{"formula": "β-gallium selenide", "case": "iodine replacing selenium, doped at 1 in 16, biaxially strained by +2.4% in the (0001) plane", "xc": "PBEsol+D3(BJ)", "remark": "doubtful: it includes the strain energy of another functional's geometry", "substitutional energy [eV]": 0.57}
{"formula": "SrHfO3", "sg": "Pnma", "case": "Zr substituting for Hf, 1 in 8", "xc": "DFT-PBEsol", "substitutional energy [eV]": 0.23}